Simulation summary

According to r2SCANh, monoclinic Ba4Ce2In2O11 (space group Pm) (remark: without LO-TO splitting) has a highest Γ-point phonon frequency of 706 1/cm.